DFT (PBEsol) run on Ag2InS4Sc (No. 82), [001]–[100] shear strain: +2.4% finished: low-frequency dielectric constant = 10.2
WC run on MoSn2 (No. 140) finished: electronic density of states near the Fermi level (within about 0.4 eV) = 0.504 states/eV per atom
r²SCAN+SOC run on P2Rh3 (No. 115) finished: electronic density of states near the Fermi level (within about 0.2 eV) = 0.463 states/eV per atom
vdW-DF run on AlAsO4 (No. 82), under biaxial strain of +3% in the (001) plane, other dimensions fixed finished: calculated Eg = 4.66 eV
DFT-LDA run on Z-phase CrNTa (No. 129), -1.5% isotropic strain within the (001) plane finished: electronic density of states near the Fermi level (within about 0.2 eV) = 0.337 states/eV per atom
MACE-MPA-0+D3(BJ) (machine-learned potential) run on ZnAl2SiP4 (I-42m) finished: lowest optical phonon frequency at Γ (imaginary shown as negative) = 117.5 cm^-1
SG4 run on Fr2H3Rb (No. 139) finished: hole effective mass (harmonic mean over directions) = 0.594 m0, G_VRH = 7.72 GPa, Hill-averaged Young's modulus = 18.18 GPa, elastic tensor component C11 = 18.95 GPa, elastic tensor component C12 = 7.02 GPa
rVV10 run on MoSn2Te8W (No. 156) finished: volume per atom = 29.5 Å³ per atom
DFT (PBEsol) run on Al4As2NP (No. 111) finished: lowest optical phonon frequency at Γ (imaginary shown as negative) = 101.1 cm^-1
WC run on Ge2Sn (I41/amd) finished: electronic density of states near the Fermi level (within about 0.2 eV) = 0.083 states/eV per atom
DFT-LDA run on SrRu2GeAs (I4mm) finished: volume per atom = 18.3 Å³ per atom
DSH run on LaSc3O6 (R3) finished: calculated Eg = 7.28 eV
r2SCAN meta-GGA run on Na3TeF (Pm-3m), +3.6% uniaxial strain along [111] finished: low-frequency dielectric constant = 10.2
r²SCAN+D3(BJ) run on Al2H2SSe (No. 1) finished: volume per atom = 20.0 Å³ per atom
HSE06 hybrid DFT run on HgSe2Te2Zn3 (No. 160), [1-100] axis strained uniaxially by -1% finished: calculated minimum direct band gap = 0.431 eV, strain energy = 0.527 meV atom⁻¹, uniaxial stress σ (positive in tension) = -0.617 GPa
sX-LDA run on Ag3BiSe4 (No. 215) finished: electronic density of states near the Fermi level (within about 0.2 eV) = 0.326 states/eV per atom
HSE06+D3(BJ) run on Mo2ReSSe5 (No. 8), -1.6% isotropic strain within the (001) plane finished: volume per atom = 17.9 Å³ per atom
PBEsol+SOC run on CoMnO3 (No. 146) finished: maximum atom-resolved spin moment = 2.190 Bohr magnetons, largest absolute orbital contribution to an atom's magnetic moment = 0.007 Bohr magnetons
PBEsol+DMFT run on Ge4HfV (No. 12) finished: maximum long-time d-shell magnetic moment in the paramagnetic phase = 0.257 Bohr magnetons, largest instantaneous d-shell magnetic moment = 1.911 Bohr magnetons, quasiparticle mass renormalization = 1.138
DFT (PBEsol) run on TaSi (P213) finished: volume per atom = 15.6 Å³ per atom
mBJ run on Cu2MgSiTe4 (No. 121) finished: hole effective mass (harmonic mean over directions) = 0.391 m0
DFT (PBEsol) run on AlBaGeSr (No. 38) finished: electronic density of states near the Fermi level (within about 0.2 eV) = 0.641 states/eV per atom, mean magnitude of the group velocity on the Fermi surface = 2.461 10⁵ m/s, G_VRH = 19.72 GPa, Hill-averaged Young's modulus = 48.62 GPa, Drude plasma energy ħω_p averaged over directions = 1.944 eV, directionally averaged resistivity–mean free path product = 39.29 10⁻¹⁶ Ω m²
HSE06 hybrid DFT run on Mo5NbTa2 (No. 12) finished: Debye temperature (elastic) = 345.5 K
r²SCAN+rVV10 run on HfPtSSe3 (No. 156), under 1.5 GPa pressure (remark: without LO-TO splitting) finished: highest phonon wavenumber at q = 0 (without LO–TO splitting) = 310 cm^-1
DFT (PBEsol) run on BaITe (No. 71) finished: formation energy from the elements = -1.60 eV/atom
r²SCAN+SOC run on Au3Si (No. 65) finished: electronic density of states near the Fermi level (within about 0.2 eV) = 0.418 states/eV per atom, mean magnitude of the group velocity on the Fermi surface = 7.417 10⁵ m/s
r2SCAN meta-GGA run on zinc-blende BeS (F-43m), +2% biaxial strain in the (110) plane finished: lowest optical phonon frequency at Γ (imaginary shown as negative) = 516.9 cm^-1, average lattice thermal conductivity at 300 K = 118.8 W/(m·K), direction-averaged lattice contribution to the thermal conductivity at 300 K with every element isotopically pure = 127.4 W/(m·K)
HSE06 hybrid DFT run on CCa2Ge2Os2 (No. 12), [010]–[001] shear strain: +3.6% finished: electronic density of states near the Fermi level (within about 0.2 eV) = 0.257 states/eV per atom, strain energy = 4.114 meV atom⁻¹, shear stress = 2.026 GPa
PET-OMat-S+D3(BJ) (machine-learned potential) run on Zn2SiO4-III (Pnma), +4.5% shear strain between [001] and [010] finished: strain energy = 2.961 meV atom⁻¹, shear stress = 1.698 GPa
r2SCAN meta-GGA run on Al3Pd2RuZr3 (No. 189) finished: electronic density of states near the Fermi level (within about 0.2 eV) = 0.674 states/eV per atom
r2SCAN meta-GGA run on Al3S2Se2 (No. 12) finished: crystallographic density Dx = 3.775 g/cm^3, average distance from each atom to its closest neighbor = 2.454 Å, lattice parameter a = 11.92 Å, b-axis lattice constant = 3.578 Å, lattice constant c = 6.324 Å, conventional unit-cell parameter β = 98.60 deg
DFT-LDA run on CdMgSe7Zn5 (No. 160) finished: formation energy from the elements = -0.64 eV/atom